First-principles data

Q: What does transition-state theory with Eckart tunneling on PBE0-D3(BJ)//ωB97X-D3(BJ) give for the metathesis reaction MoO2Cl2 + SiH2Cl2 → MoH(O)2Cl + SiHCl3 in the gas phase (remark: not checked against measurements)?
A: The log10(k∞/cm³ molecule⁻¹ s⁻¹) at 100 °C is -28.2, the log10(k∞/cm³ molecule⁻¹ s⁻¹) at 200 °C is -25.4, the log10(k∞/cm³ molecule⁻¹ s⁻¹) at 300 °C is -23.6 and the log10(k∞/cm³ molecule⁻¹ s⁻¹) at 400 °C is -22.3.

Q: What does DD-RSH-CAM give for interstitial Ru (Ru_i) in GeAsSe (Pnna, #52) (remark: a lower state may be missing; less sure for a partly filled d or f shell; a charge may not be stable; this method missed its lab check)?
A: The ε(3+/2+) − Ev is 0.02 eV, the Ec − ε(3+/2+) is 2.46 eV, the ε(2-/3-) − Ev is 2.44 eV and the Ec − ε(2-/3-) is 0.04 eV.

Q: What does PBE0-D3(BJ) give for gaseous RhI (remark: spin-orbit coupling is treated only roughly)?
A: The dipole moment μ is 4.78 D, the HOMO level is -6.39 eV, the computed H-L gap is 2.98 eV, the zero-point correction is 1.3 kJ mol⁻¹, the standard absolute molar entropy, 298 K is 269 J/(mol K) and the harmonic wavenumber of the most intense infrared absorption is 215 cm⁻¹.

Q: What does transition-state theory on rev-vdW-DF2 give for a single Ir adatom on bare tetragonal W2N(001), of the β-Mo2N type (remark: the same calculation in r2SCAN+rVV10 missed its lab check on barriers; the adatom is metastable, as it's lower once it enters or rearranges the surface; the surface is metastable, as it has a lower form)?
A: The hopping rate per path in the second easiest direction at 25 °C is 3.1e-15 s⁻¹, the hopping rate per path in the second easiest direction at 100 °C is 6.4e-10 s⁻¹, the hopping rate per path in the second easiest direction at 250 °C is 0.00074 s⁻¹ and the hopping rate per path in the second easiest direction at 400 °C is 1.7 s⁻¹.